Simulation summary

## orthorhombic Y2SeS2 [Immm, #71]
r2SCAN+rVV10 and r2SCAN results
ν of the strongest IR band: 258 cm-1
integrated IR intensity (strongest peak): 1054 km/mol
IR intensity summed over all modes: 2574 km/mol
wavenumber of the highest-lying longitudinal polar phonon: 372 cm-1

## Ruddlesden-Popper Ca3Ru2O7
PBEsol+U results
ν of the strongest IR band: 521 cm-1
integrated IR intensity (strongest peak): 2571 km/mol
IR intensity summed over all modes: 14192 km/mol
wavenumber of the highest-lying longitudinal polar phonon: 693 cm-1

## monoclinic TlMnF4 [C2/c, #15]
r2SCAN+U and HSE06 results
ν of the strongest IR band: 574 cm-1
integrated IR intensity (strongest peak): 616 km/mol
IR intensity summed over all modes: 1885 km/mol
wavenumber of the highest-lying longitudinal polar phonon: 674 cm-1

## trigonal SrCaCoF6 [P-31c, #163]
r2SCAN+U and HSE06 results
ν of the strongest IR band: 342 cm-1
integrated IR intensity (strongest peak): 1244 km/mol
IR intensity summed over all modes: 2093 km/mol
wavenumber of the highest-lying longitudinal polar phonon: 486 cm-1

## tetragonal AgGa5Se4S4 [P-42m, #111]
r2SCAN meta-GGA results
ν of the strongest IR band: 262 cm-1
integrated IR intensity (strongest peak): 1323 km/mol
IR intensity summed over all modes: 3644 km/mol
wavenumber of the highest-lying longitudinal polar phonon: 369 cm-1

## monoclinic Y2CoPtO6 [P21/c, #14]
r2SCAN+U and HSE06 results
ν of the strongest IR band: 552 cm-1
integrated IR intensity (strongest peak): 920 km/mol
IR intensity summed over all modes: 6796 km/mol
wavenumber of the highest-lying longitudinal polar phonon: 680 cm-1

## O3-NaCoO2 [R-3m]
r2SCAN+U results
ν of the strongest IR band: 555 cm-1
integrated IR intensity (strongest peak): 1289 km/mol
IR intensity summed over all modes: 1591 km/mol
wavenumber of the highest-lying longitudinal polar phonon: 680 cm-1

## tetragonal MgGa2GeN4 [I-42m, #121]
r2SCAN meta-GGA results
ν of the strongest IR band: 564 cm-1
integrated IR intensity (strongest peak): 3792 km/mol
IR intensity summed over all modes: 7145 km/mol
wavenumber of the highest-lying longitudinal polar phonon: 787 cm-1

## rhombohedral B6P [R-3m, #166]
r2SCAN meta-GGA results
ν of the strongest IR band: 993 cm-1
integrated IR intensity (strongest peak): 50.7 km/mol
IR intensity summed over all modes: 320 km/mol
wavenumber of the highest-lying longitudinal polar phonon: 994 cm-1

## trigonal Cs2LiScI6 [P-3m1, #164]
r2SCAN+rVV10 and r2SCAN results
ν of the strongest IR band: 234 cm-1
integrated IR intensity (strongest peak): 757 km/mol
IR intensity summed over all modes: 1645 km/mol
wavenumber of the highest-lying longitudinal polar phonon: 306 cm-1

## monoclinic CrXeF6 [P21/c, #14]
r2SCAN+U+rVV10 and HSE06 results
ν of the strongest IR band: 508 cm-1
integrated IR intensity (strongest peak): 515 km/mol
IR intensity summed over all modes: 2388 km/mol
wavenumber of the highest-lying longitudinal polar phonon: 781 cm-1

## Sr3Ti2VO9 [C2/m]
r2SCAN+U and HSE06 results
ν of the strongest IR band: 64 cm-1
integrated IR intensity (strongest peak): 7886 km/mol
IR intensity summed over all modes: 29909 km/mol
wavenumber of the highest-lying longitudinal polar phonon: 836 cm-1

## NaAlSi2O6 jadeite
r2SCAN meta-GGA results
ν of the strongest IR band: 992 cm-1
integrated IR intensity (strongest peak): 1213 km/mol
IR intensity summed over all modes: 7374 km/mol
wavenumber of the highest-lying longitudinal polar phonon: 1185 cm-1

## Tm2Si2O7 [C2/m]
r2SCAN meta-GGA results
ν of the strongest IR band: 911 cm-1
integrated IR intensity (strongest peak): 2056 km/mol
IR intensity summed over all modes: 8915 km/mol
wavenumber of the highest-lying longitudinal polar phonon: 1166 cm-1

## tetragonal Cu2AlBSe4 [I-4, #82]
r2SCAN meta-GGA results
ν of the strongest IR band: 534 cm-1
integrated IR intensity (strongest peak): 735 km/mol
IR intensity summed over all modes: 2027 km/mol
wavenumber of the highest-lying longitudinal polar phonon: 550 cm-1

## delafossite AgScO2
r2SCAN meta-GGA results
ν of the strongest IR band: 344 cm-1
integrated IR intensity (strongest peak): 2228 km/mol
IR intensity summed over all modes: 3255 km/mol
wavenumber of the highest-lying longitudinal polar phonon: 689 cm-1